Within PBEsol (partly with r2SCAN force constants) + T-matrix and Boltzmann transport, B on C's site in 4H-SiC in P63mc (4H polytype, quasi-cubic (k) C site, charge -1, no free-carrier scattering, 1e20 defects/cm³) (remark: the same calculation in r2SCAN missed its lab check on dopants that give free carriers; the change in the bonds probably reaches beyond the atoms calculated) is found to have a mode-averaged phonon scattering rate at 2 THz due solely to defect-induced mass disorder of 0.00015 ns⁻¹, a mode-averaged phonon scattering rate at 3 THz due solely to defect-induced mass disorder of 0.00075 ns⁻¹, a mode-averaged phonon scattering rate at 4 THz due solely to defect-induced mass disorder of 0.0024 ns⁻¹, a mode-averaged phonon scattering rate at 6 THz due solely to defect-induced mass disorder of 0.014 ns⁻¹, a mode-averaged phonon scattering rate at 8 THz due solely to defect-induced mass disorder of 0.061 ns⁻¹ and a mode-averaged phonon scattering rate at 12 THz due solely to defect-induced mass disorder of 0.073 ns⁻¹. The point defect B$_{\mathrm{As}}$ in ZB GaAs (charge -2, no free-carrier scattering, 1e20 defects/cm³) was studied in HSE06 (partly with r2SCAN force constants) + T-matrix and Boltzmann transport (remark: the same calculation in r2SCAN missed its lab check on dopants that give free carriers), where its mode-averaged phonon scattering rate at 0.5 THz due solely to defect-induced mass disorder equals 0.0085 ns⁻¹, its mode-averaged phonon scattering rate at 1 THz due solely to defect-induced mass disorder equals 0.14 ns⁻¹, its mode-averaged phonon scattering rate at 1.5 THz due solely to defect-induced mass disorder equals 0.81 ns⁻¹, its mode-averaged phonon scattering rate at 2 THz due solely to defect-induced mass disorder equals 4.0 ns⁻¹, its mode-averaged phonon scattering rate at 3 THz due solely to defect-induced mass disorder equals 23 ns⁻¹ and its mode-averaged phonon scattering rate at 4 THz due solely to defect-induced mass disorder equals 8.1 ns⁻¹. F on O's site in bixbyite In2O3 in Ia-3 (charge +1, no free-carrier scattering, 1e20 defects/cm³) was studied in r2SCAN + T-matrix and Boltzmann transport (remark: this method missed its lab check on dopants that give free carriers; the change in the bonds probably reaches beyond the atoms calculated), where its mode-averaged phonon scattering rate at 0.5 THz due solely to defect-induced mass disorder equals 1.1e-05 ns⁻¹, its mode-averaged phonon scattering rate at 1 THz due solely to defect-induced mass disorder equals 0.00016 ns⁻¹, its mode-averaged phonon scattering rate at 1.5 THz due solely to defect-induced mass disorder equals 0.00078 ns⁻¹, its mode-averaged phonon scattering rate at 2 THz due solely to defect-induced mass disorder equals 0.0024 ns⁻¹, its mode-averaged phonon scattering rate at 3 THz due solely to defect-induced mass disorder equals 0.0088 ns⁻¹ and its mode-averaged phonon scattering rate at 4 THz due solely to defect-induced mass disorder equals 0.011 ns⁻¹. The point defect Zr$_{\mathrm{Mg}}$ in MgO in Fm$\bar{3}$m (charge +2, no free-carrier scattering, 1e20 defects/cm³) was studied in PBEsol (partly with r2SCAN force constants) + T-matrix and Boltzmann transport (remark: the same calculation in r2SCAN missed its lab check on dopants that give free carriers), where its mode-averaged phonon scattering rate at 2 THz due solely to defect-induced mass disorder equals 1.1 ns⁻¹, its mode-averaged phonon scattering rate at 3 THz due solely to defect-induced mass disorder equals 10 ns⁻¹, its mode-averaged phonon scattering rate at 4 THz due solely to defect-induced mass disorder equals 110 ns⁻¹, its mode-averaged phonon scattering rate at 6 THz due solely to defect-induced mass disorder equals 95 ns⁻¹, its mode-averaged phonon scattering rate at 8 THz due solely to defect-induced mass disorder equals 28 ns⁻¹ and its mode-averaged phonon scattering rate at 12 THz due solely to defect-induced mass disorder equals 19 ns⁻¹. Within r2SCAN + T-matrix and Boltzmann transport, the point defect F$_{\mathrm{O}}$ in monoclinic HfO$_2$ (threefold O site, charge -1, no free-carrier scattering, 1e20 defects/cm³) (remark: this method missed its lab check on dopants that give free carriers; the change in the bonds probably reaches beyond the atoms calculated; the host's anharmonic force constants fit less well than usual; sensitive to a small gap between the defect's levels) is found to have a mode-averaged phonon scattering rate at 1.5 THz due solely to defect-induced mass disorder of 0.00035 ns⁻¹, a mode-averaged phonon scattering rate at 2 THz due solely to defect-induced mass disorder of 0.0011 ns⁻¹, a mode-averaged phonon scattering rate at 3 THz due solely to defect-induced mass disorder of 0.0061 ns⁻¹, a mode-averaged phonon scattering rate at 4 THz due solely to defect-induced mass disorder of 0.045 ns⁻¹, a mode-averaged phonon scattering rate at 6 THz due solely to defect-induced mass disorder of 0.78 ns⁻¹ and a mode-averaged phonon scattering rate at 8 THz due solely to defect-induced mass disorder of 9.3 ns⁻¹. Within HSE06 (partly with r2SCAN force constants) + T-matrix and Boltzmann transport, the point defect Li$_{\mathrm{In}}$ in zinc blende InP in F$\bar{4}$3m (charge -2, no free-carrier scattering, 1e20 defects/cm³) (remark: the same calculation in r2SCAN missed its lab check on dopants that give free carriers; the change in the bonds probably reaches beyond the atoms calculated) is found to have a mode-averaged phonon scattering rate at 0.5 THz due solely to defect-induced mass disorder of 0.038 ns⁻¹, a mode-averaged phonon scattering rate at 1 THz due solely to defect-induced mass disorder of 0.64 ns⁻¹, a mode-averaged phonon scattering rate at 1.5 THz due solely to defect-induced mass disorder of 3.7 ns⁻¹, a mode-averaged phonon scattering rate at 2 THz due solely to defect-induced mass disorder of 14 ns⁻¹ and a mode-averaged phonon scattering rate at 3 THz due solely to defect-induced mass disorder of 71 ns⁻¹. Within PBEsol (partly with r2SCAN force constants) + T-matrix and Boltzmann transport, the point defect As$_{\mathrm{In}}$ in ZnInGaO$_4$ in R3m (ordered model, charge +2, no free-carrier scattering, 1e20 defects/cm³) (remark: the same calculation in r2SCAN missed its lab check on dopants that give free carriers; the real, disordered material conducts heat much less well) is found to have a mode-averaged phonon scattering rate at 0.5 THz due solely to defect-induced mass disorder of 0.0020 ns⁻¹, a mode-averaged phonon scattering rate at 1 THz due solely to defect-induced mass disorder of 0.031 ns⁻¹, a mode-averaged phonon scattering rate at 1.5 THz due solely to defect-induced mass disorder of 0.17 ns⁻¹, a mode-averaged phonon scattering rate at 2 THz due solely to defect-induced mass disorder of 0.44 ns⁻¹, a mode-averaged phonon scattering rate at 3 THz due solely to defect-induced mass disorder of 8.7 ns⁻¹ and a mode-averaged phonon scattering rate at 4 THz due solely to defect-induced mass disorder of 11 ns⁻¹. Within r2SCAN + T-matrix and Boltzmann transport, the point defect Co$_{\mathrm{Al}}$ in zinc blende AlP (charge -1, 3 unpaired electrons, no free-carrier scattering, 1e20 defects/cm³) (remark: this method missed its lab check on dopants that give free carriers; leaves out scattering by the defect's spin or reorientation) is found to have a mode-averaged phonon scattering rate at 1 THz due solely to defect-induced mass disorder of 0.051 ns⁻¹, a mode-averaged phonon scattering rate at 1.5 THz due solely to defect-induced mass disorder of 0.31 ns⁻¹, a mode-averaged phonon scattering rate at 2 THz due solely to defect-induced mass disorder of 1.4 ns⁻¹, a mode-averaged phonon scattering rate at 3 THz due solely to defect-induced mass disorder of 22 ns⁻¹, a mode-averaged phonon scattering rate at 4 THz due solely to defect-induced mass disorder of 53 ns⁻¹ and a mode-averaged phonon scattering rate at 6 THz due solely to defect-induced mass disorder of 29 ns⁻¹.